First-principles data

When the amidinate species AlH<sub>2</sub>(Me-amd) adsorbed on a (111)-oriented nickel surface (Me-amd: N,N'-dimethylacetamidinate) is calculated with rev-vdW-DF2 (remark: some starts fell apart, so it may be short-lived), the shortest Al-Ni distance (adsorbate Al, surface Ni) is 2.22 angstrom, the shortest N-Ni distance (adsorbate N, surface Ni) is 2.00 angstrom, the shortest H-Ni distance (adsorbate H, surface Ni) is 1.56 angstrom, the max. C-N bond length (adsorbate) is 1.47 angstrom, the C–C bond distance in the adsorbate is 1.52 angstrom and the Al–N bond length in the adsorbate is 1.85 angstrom. When an oxygen vacancy adjacent to nitrogen substituting for oxygen in hexagonal La<sub>2</sub>O<sub>3</sub> [No. 164] (energetically preferred configuration in each charge state) is calculated with r2SCAN meta-GGA (remark: the supercell may bias an open shell's anisotropy; not checked against measurements), the strain derivative of the formation energy in charge state 0 under tensile biaxial strain in the (001) plane is -123 meV/% and the slope of defect formation energy vs. axial tensile strain, uniaxial stress in the [100] direction, q = 0 is -24 meV/%. When adsorbed CH<sub>3</sub>CH<sub>2</sub>CH on Ru(0001) is calculated with rev-vdW-DF2 (remark: this method missed its lab check), the formation energy with CH<sub>4</sub>(g) and H<sub>2</sub>(g) as reference states is 1.43 eV. We ran DFT (PBEsol) on the band of the bend of OH bonded to Si (mixed with the Si-O stretch of OH bonded to Si; motion of the slab's own bonds; 2 modes per cell) at the reacting site after the step O-Hf(C5H5)(NMe2)2* → O-HfH(C5H5)(NMe2)* + MeN=CH2 (earlier: HfCp(NMe2)3 binds at O-H and loses NMe2 as HNMe2) on SiO<sub>2</sub>(101) (α-cristobalite, 4.9 single silanols/nm²) (1.6 nm² per periodic cell) (remark: such values missed their lab check in r2SCAN+rVV10; the product may have lower forms) and found that its harmonic freq. (intensity-weighted avg.) is 987 cm⁻¹. When orthorhombic Pca2₁ HfO<sub>2</sub> (biaxially strained (+2%) (101) film, monodomain state, direction 1 the long axis and direction 3 the polar axis, with P measured from fluorite) is calculated with DFT-LDA (remark: not checked against measurements), the elastic tensor component C<sub>11</sub> is 378 GPa, the elastic tensor component C<sub>22</sub> is 417 GPa, the elastic tensor component C<sub>33</sub> is 395 GPa, the elastic tensor component C<sub>23</sub> is 129 GPa, the elastic tensor component C<sub>13</sub> is 112 GPa and the elastic tensor component C<sub>12</sub> is 136 GPa. We ran transition-state theory on RPBE with r2SCAN+rVV10's prefactor on a single Ta atom adsorbed at the B step edge (triangular microfacet) of Cu(111) (remark: the same calculation in r2SCAN+rVV10 missed its lab check on barriers; the adatom is metastable, as it's lower once it enters or rearranges the surface; functionals disagree on its spin; the prefactor is assumed, and may be tenfold off; only a scale, as the barrier is under 3 kT) and found that its step-edge exchange rate per path for adatom descent at 25 °C is 4.1e+11 s⁻¹, its step-edge exchange rate per path for adatom descent at 100 °C is 5.4e+11 s⁻¹, its step-edge exchange rate per path for adatom descent at 250 °C is 7.3e+11 s⁻¹ and its step-edge exchange rate per path for adatom descent at 400 °C is 8.6e+11 s⁻¹. We ran ωB97M-V//r2SCAN+rVV10 on MoO<sub>2</sub>Cl<sub>2</sub> on the 2×1 reconstructed Ge(100) surface terminated by one H per dimer atom (coverage 0.78 per nm², reacted: its Mo on 1 Ge, 1 of its O on 1 Ge, inserted into a surface bond, and in the surface 1 Ge-Ge bond opened) (remark: not checked against measurements; other products may be lower) and found that its energy of reactive adsorption from the gas phase, negative for exothermic adsorption is -0.59 eV. When decomposition of adsorbed CH<sub>3</sub>OH to adsorbed CH<sub>3</sub> and adsorbed OH on Ir(111) with 13.6 preadsorbed F atoms per nm² (slab cell with a surface area of 1.03 nm²) is calculated with r2SCAN+rVV10//rev-vdW-DF2 (remark: the same calculation in rev-vdW-DF2 missed its lab check on clean surfaces' barriers; any barrier to entering the layer is left out; only an estimate, as no saddle converged), the apparent activation energy relative to the gas-phase reactant is -0.99 eV. We ran rev-vdW-DF2 on the reaction SiCH3* → CH3* + Si* on Si-terminated tetragonal MoSi2(112) (remark: not checked against measurements; the surface itself rearranges) and found that its ΔE<sub>rxn</sub> (species adsorbed separately) is -0.40 eV. When the gas-phase reaction CH3C(O)OH + cyclo[OSiH2OSiH2] → CH3C(O)OSiH2OSiH2OH (second reactant: a molecular model of a siloxane ring of two Si; surface modeled: silica) is calculated with r2SCAN-D4//ωB97X-D3(BJ) (remark: not checked against measurements), the ΔH<sub>r</sub>(T = 298 K) is -135.3 kJ mol⁻¹. When a C atom (bonded to 3 Si at 1.86 to 1.88 Å and 1 Al at 2.12 Å; 2.9 Å from the defect's centre; 0.8 Å into the 4H-SiC from the interface at the C face (000-1) of 4H-SiC) at a C dangling bond (backed by three Si) (charge -1; 0.9 Å into the 4H-SiC from the interface at the C face (000-1) of 4H-SiC) in a stack of Al2O3 on 4H-SiC(0001) is calculated with r2SCAN ΔSCF on HSE06 geometries (remark: atoms' shifts narrowly missed their lab check; one small model of the interface), the C 1s chemical shift relative to the same atom in the absence of the defect is -0.81 eV. When tin substituting for gallium in ZnInGaO<sub>4</sub> [No. 160] is calculated with DD-RSH-CAM + a hydrogenic model with r2SCAN's band mass (remark: the host's gap may be too wide; this method missed its lab check), the (+/0) defect level above the top of the valence band is 4.44 eV and the (+/0) defect level below the bottom of the conduction band is 0.03 eV.